Simulation summary

RbScS2 [R-3m] / DFT-r2SCAN / shear modulus 32.8 GPa / Young's modulus 81 GPa
Th2ReC3 [Immm] / DFT-r2SCAN / shear modulus 95 GPa / Young's modulus 245 GPa
LuIr3Be2 [P6/mmm] / DFT-PBE / shear modulus 77.4 GPa / Young's modulus 204 GPa
chalcopyrite BeSiN2 [I-42d] / DFT-r2SCAN / shear modulus 188 GPa / Young's modulus 447 GPa
Ti5SnS4 [P-6m2] / DFT-PBE / shear modulus 69 GPa / Young's modulus 174 GPa
FeNiPt2 [P4/mmm] / DFT-r2SCAN / shear modulus 104 GPa / Young's modulus 272 GPa
SrAlSn [P3m1] / DFT-r2SCAN / shear modulus 32 GPa / Young's modulus 76 GPa
TiTaO4 [Cmmm] / DFT-PBE / shear modulus 94 GPa / Young's modulus 245 GPa
α-BaTi(PO4)2 / DFT-r2SCAN / shear modulus 45.7 GPa / Young's modulus 112 GPa
YMgBC2 [C2/m], ISPIN = 1 / DFT-r2SCAN / shear modulus 55 GPa / Young's modulus 141 GPa
Sr2Ir3Pt3B4 [P6/mmm] / DFT-r2SCAN / shear modulus 102 GPa / Young's modulus 263 GPa
B3O4Cl [C2] / r2SCAN+rVV10 / shear modulus 19 GPa / Young's modulus 46 GPa
Fe23B3C3 [R3m] / DFT-r2SCAN / shear modulus 78 GPa / Young's modulus 204 GPa
BaV3S6Cl2 [P321] / r2SCAN+rVV10 / shear modulus 15 GPa / Young's modulus 39 GPa
CaAs [P-62m] / r2SCAN+rVV10 / shear modulus 33 GPa / Young's modulus 82 GPa
EuTaCrB6 [Imm2] / DFT-r2SCAN / shear modulus 164 GPa / Young's modulus 388 GPa